We ran hybrid DFT (HSE06) on ordered Si0.5Sn0.5 (space group P-6m2) (3 GPa) and found that its computed band gap Eg is 0.8 eV.

We ran hybrid DFT (HSE06) on Cu2GaFeTe4 (space group I-4) and found that its computed band gap Eg is 0.0 eV.

We ran DFT (PBEsol) on YScGa2O4Se2 (space group I4mm) and found that its computed band gap Eg is 0.9 eV.

We ran SCAN on BeCd2STe2 (space group P63mc) (on the lattice of BeZn2STe2) and found that its computed band gap Eg is 0.8 eV.